With r2SCAN+rVV10, we obtain for the reaction Hf(acac)3* + F* + Sn(acac)2(g) → Hf(acac)4* + SnF(acac)(g) at the added Hf atom (originally bonded to 6 F) on HfF4(100) surface with one added formula unit of HfF4 (surface unit cell of 1.52 nm²) (remark: not checked against measurements; a state may be metastable; crowded by its periodic images) a reaction energy of the ligand's uptake of 0.57 eV. Calculations on the reaction Co(C5H5)(CO)* → Co(C5H5)* + CO* (further dissociation; following CoCp(CO)2 → Co(C5H5)(CO)* + CO*; the grafted Co is bonded to three Ir of the surface) on unpassivated Ir(111) surface (surface cell area 1.02 nm²) with transition-state theory on r2SCAN+rVV10 (remark: not checked against measurements; a structure isn't fully relaxed; other bonds change too; the saddle may be that of another motion) yield a common logarithm of the rate constant in s⁻¹ for going from the path's initial state over the barrier at 100 °C of 11.1, a common logarithm of the rate constant in s⁻¹ for going from the path's initial state over the barrier at 200 °C of 11.5, a common logarithm of the rate constant in s⁻¹ for going from the path's initial state over the barrier at 300 °C of 11.7 and a common logarithm of the rate constant in s⁻¹ for going from the path's initial state over the barrier at 400 °C of 11.9. With transition-state theory on optB88-vdW//r2SCAN+rVV10, we obtain for MoO2Cl2 adsorbed on a full inhibitor layer of diethyl sulfide (bound by Et2S → C2H5S* + C2H5*; 2.6 per nm²) on bare Mo(110) slab (1.54 nm² periodic slab, gas held at 10 Pa) (remark: not checked against measurements; the inhibitors move aside, over an unknown barrier; with estimated vibrations) a log10 θeq of the intact molecule at 400 °C, neglecting reactions of 0.0. With r2SCAN+rVV10//rev-vdW-DF2, we obtain for the dissociation of adsorbed CH3OH into adsorbed CH2OH and H on Ru(0001) at an EtCp precoverage of 1.3 nm⁻² (1.59 nm² surface supercell) (remark: the same calculation in rev-vdW-DF2 missed its lab check on clean surfaces' barriers; the clean surface's cell may differ in width) an ETS(covered) − ETS(clean), both relative to the gas phase of 0.21 eV. With PBEsol ΔSCF on r2SCAN+rVV10 geometries, we obtain for a surface Si atom (bonded to 3 Si, and to F of the adsorbate; 0.3 Å below the adsorbate-free surface's top heavy atom; one of 3 alike) beside reacted ClF3 (split into Cl (on Si) and 3 × F (on Si)) on p(2×2) asymmetric-dimer reconstruction of clean Si(100) (coverage 0.85 × 10¹⁴ cm⁻²) (remark: other products may be lower) a Si 2p3/2 core ionization energy (relative to the vacuum level of the surface with no adsorbate, calibrated using one experimental peak) of 105.41 eV and a Si 2p3/2 binding energy shift relative to the substrate peak of 1.07 eV. With PBE0-D3(BJ), we obtain for the gas-phase reaction Bi(OiPr)3 → Bi(OiPr)2 + OiPr (remark: not checked against measurements) a reaction enthalpy for bond cleavage at 298 K of 265.6 kJ/mol and a reaction entropy ΔSr (298 K, 1 bar) of 205 J/(mol K). With r2SCAN+rVV10, we obtain for the etch step (*Ge)2(*SiF)GeF + F(g) → (*Ge)(*SiF)GeF2 + *Ge• (F• breaking the Ge-Ge back bond) on Si0.5Ge0.5(100) (2×1) reconstruction with one F on each atom of the dimers (surface unit cell of 1.22 nm²) (remark: its electronic state is in doubt; one random arrangement of the alloy) a change in zero-point energy from the separated reactants to the product of 0.04 eV. Calculations on a Zn atom (bonded to 4 O; 2.43 Å from the defect) at an O vacancy (charge +2; the missing O was bonded to 1 In and 3 Zn; nearest metals Zn at 2.4 Å, Zn at 2.4 Å, Zn at 2.4 Å, In at 2.6 Å and Zn at 3.1 Å) in a-In–Ga–Zn–O with cation ratio In:Ga:Zn = 1:1:4 with HSE06 on r2SCAN geometries (remark: such values missed their lab check; a learned potential made the glass; includes a lasting rearrangement of the glass) yield a ⁶⁷Zn quadrupole coupling constant (C_Q) of 18.4 MHz. With rev-vdW-DF2, we obtain for the reaction MoOCl4(g) + 6 SiHCl3(g) + H2(g) → MoSi2(s) + 4 SiCl4(g) + 6 HCl(g) + H2O(g) (remark: this method missed its lab check, putting depositions too far uphill) a ΔE_rxn (electronic) of 0.87 eV, a reaction Gibbs energy at 200 °C with all gaseous species at partial pressures of 1 bar of -0.55 eV, a reaction Gibbs energy at 300 °C with all gaseous species at partial pressures of 1 bar of -0.86 eV and a reaction Gibbs energy at 400 °C with all gaseous species at partial pressures of 1 bar of -1.16 eV. Calculations on an O atom (bonded to 1 In, 1 Ga and 2 Zn; 3.84 Å from the defect) at an O vacancy (charge 0; the missing O was bonded to 2 Ga and 1 Zn; nearest metals In at 2.1 Å, Zn at 2.1 Å, Ga at 2.2 Å, Ga at 2.9 Å and In at 3.2 Å) in amorphous InGaZnO4 with HSE06 on r2SCAN geometries (remark: such values missed their lab check; a learned potential made the glass) yield an oxygen-17 quadrupolar coupling C_Q of 1.60 MHz. With ωB97X-D3(BJ), we obtain for gaseous Rh(O)H (name: hydridooxorhodium) a net atomic charge of rhodium in the Hirshfeld scheme of 0.38 e, a net atomic charge of oxygen in the Hirshfeld scheme of -0.29 e, a net atomic charge of hydrogen in the Hirshfeld scheme of -0.09 e, a Hirshfeld spin population on the Rh atom of 1.28, a Hirshfeld spin population on the O atom of 0.74 and a Hirshfeld spin population on the H atom of -0.02. Calculations on an O atom (bonded to 3 In at 2.00 to 2.16 Å) (the higher in coupling of 2 such) in a-In–Ga–Zn–O with cation ratio In:Ga:Zn = 3:2:1 (pristine structure from quench run 1) with LAK on r2SCAN geometries (remark: such values missed their lab check; a learned potential made the glass) yield an oxygen-17 quadrupolar coupling C_Q of 4.85 MHz. Calculations on the reaction Mo(N(CH3)2)N* + H* → MoN* + HN(CH3)2* on Mo/N-terminated β-Mo2N(001) with harmonic transition-state theory on rev-vdW-DF2 (remark: this method missed its lab check on barriers; the saddle is only one stage's, and another may be higher; DFT didn't follow the whole path) yield a lg(kf/s⁻¹) at 200 °C, site-normalised, unit coverages of -6.0, a lg(kf/s⁻¹) at 300 °C, site-normalised, unit coverages of -2.7, a lg(kf/s⁻¹) at 400 °C, site-normalised, unit coverages of -0.5 and a log10 of the reverse rate constant in s⁻¹ at 300 °C, per site at unit coverages of 6.2. Calculations on the gas-phase reaction Sb(OMe)3 + H2O → Sb(OH)(OMe)2 + MeOH with ωB97M(2)//PBE0-D3(BJ) (remark: not checked against measurements) yield a 298 K reaction enthalpy of 0.5 kJ/mol. Calculations on the reaction Ti-O + H2O → Ti-OH + H-O of one molecule with one Ti-O bond in a-TiO2 (at the bond with the most stable TS found) with r2SCAN on r2SCAN+rVV10 geometries (remark: barely checked against measurements; a learned potential made the glass; probably about 0.2 eV too low, to judge by coupled cluster on molecules; the search is unsure in glasses with a metal; the attacked bond doesn't fully break) yield a reaction barrier measured from the molecule's most stable state beside the bond of 0.58 eV. Calculations on a shorted SrRuO3(001)/PbTiO3(001)/SrRuO3(001) MFM stack (tetragonal P4mm ferroelectric, RuO2 electrode termination) (17 cation planes thick, ending in PbO, cubic perovskite SrRuO3 strained to fit the film, abrupt single-domain model, with Sr in place of all the outermost cations at its top interface, polarized away from the top interface, planes counted from the interface that the polarization points away from) with r2SCAN+rVV10 (remark: not checked against measurements) yield an out-of-plane polar cation–anion displacement δz in cation plane 7 of 0.23 angstrom, an out-of-plane polar cation–anion displacement δz in cation plane 8 of 0.20 angstrom, an out-of-plane polar cation–anion displacement δz in cation plane 9 of 0.23 angstrom, an out-of-plane polar cation–anion displacement δz in cation plane 10 of 0.19 angstrom, an out-of-plane polar cation–anion displacement δz in cation plane 11 of 0.23 angstrom and an out-of-plane polar cation–anion displacement δz in cation plane 12 of 0.20 angstrom. With ωB97M-V//ωB97X-D3(BJ), we obtain for the gas-phase dissociative electron attachment e⁻ + dmamp → (CH3)2NCH2C(O)CH3 + CH3⁻ (parent molecule: 1-dimethylamino-2-methyl-2-propoxyl radical) (remark: not checked against measurements) a minimum energy thermochemically required for the reaction at 0 K of 0.12 eV. Calculations on an interstitial B atom (B_i) in low quartz (silica) (charge +1, C1 symmetry, local vibrational mode: the 2nd highest of 3) with PBEsol at r2SCAN's lattice (remark: its lab check passed, but had no case like this; the structure may be metastable in r2SCAN) yield an ω_harm of 1306 1/cm. With LDA, we obtain for Al0.67Sc0.33N (wurtzite), In content 16.7% of cation sites (stress-free, one Al24Sc16In8N48 SQS, most favourable unconstrained ferroelectric reversal path identified in a cell of 48 f.u.) (remark: not checked against measurements) a ferroelectric switching energy barrier of 72.2 meV per formula unit. Calculations on the gas-phase dissociative ionization e⁻ + Ru(allyl)I(CO)3 → Ru(allyl)(CO)3 + I⁺ + 2 e⁻ with B2GP-PLYP-D3(BJ)//ωB97X-D3(BJ) (remark: not checked against measurements; includes a large, rough spin-orbit shift) yield a minimum energy thermochemically required for the reaction at 0 K of 12.81 eV. With PBE0-D3(BJ), we obtain for the gas-phase reaction [B(NCO)3]2 → 2 B(NCO)3 (remark: not checked against measurements; the dimer is a loose pair) a dissociation enthalpy (T = 298 K) of 16.3 kJ/mol and a reaction entropy ΔSr (298 K, 1 bar) of 161 J/(mol K). With r2SCAN-D4//ωB97X-D3(BJ), we obtain for the ZnCl(OH2) + Cl⁻ channel of DEA to gaseous ZnCl2(OH2) (remark: not checked against measurements) a minimum energy thermochemically required for the reaction at 0 K of 0.95 eV. Calculations on the binding of the C7H5N2⁻ anion to [Zn(H2O)6]²⁺ yielding [Zn(C7H6N2)(OH)(H2O)2]⁺ + 3 H2O in water (ligand, in any protonation state: benzimidazole) with ωB97M-V/SMD//B3LYP-D4 with 12 explicit outer waters plus a DLPNO-CCSD(T) correction found without them (remark: the same calculation in ωB97M-V/SMD missed its lab check; the method's mean absolute error on like measurements is 2.3 log units) yield a binding constant expressed as log10 K at 25 °C of 11.9. Calculations on the reaction cyclo[CH(SiH2)CHCHCHCH]* → cyclo[CH(SiH)CHCHCHCH]* + H* on Si-terminated ZrSi2(021) (axes c < a < b) with optB88-vdW//rev-vdW-DF2 (remark: not checked against measurements) yield a reaction energy for separately adsorbed reactants and products of -0.23 eV.